First-principles data

* C2HfSi (P3m1): rSCAN electron effective mass 0.78 m_0
* HfO6PbSr2 (Fm-3m): LAK (remark: doubtful) electron effective mass 0.35 m_0
* ordered Ga0.5Al0.5As (P3m1), under biaxial strain of -0.75% in the (0001) plane: DFT-PBE electron effective mass 0.07 m_0
* Al3As2Sb (Cm): DFT (LDA) (remark: doubtful) electron effective mass 0.33 m_0
* SSe3SnZr (P3m1), under biaxial strain of +1.2% in the (0001) plane: r²SCAN+rVV10 electron effective mass 0.44 m_0
* Cu2GaInO4 (P-3m1): PBE+U electron effective mass 0.34 m_0
* β-GaAlO3 (C2/m): GLLB-SC electron effective mass 0.38 m_0
* K2CaC2O6 (R-3m): mBJ electron effective mass 1.26 m_0
* ordered Ge0.2Si0.8C (I-4), uniaxial strain ε = -2% along [110]: DFT (LDA) electron effective mass 0.29 m_0
* beta-NaS, under biaxial strain of +3% in the (11-20) plane: SCAN electron effective mass 0.50 m_0
* PbSeSnTe (Cm): DFT-PBE (remark: doubtful) electron effective mass 0.17 m_0
* SnSi5C6 (P3m1), at 4.5 GPa: GFN1-xTB (tight binding) electron effective mass 0.73 m_0
* TiSiO4 (P2), +4.5% shear strain between [100] and [001]: DFT (r2SCAN) (remark: doubtful) electron effective mass 5.25 m_0
* CuInO2 (R-3m), in the unit cell of CuRhO2: vdW-DF-cx electron effective mass 0.51 m_0
* AlGa2InO6 (Cm): DFT-PBE electron effective mass 0.25 m_0
* Al2GaInO6 (R3), 7.5 GPa: DFT-PBEsol electron effective mass 0.32 m_0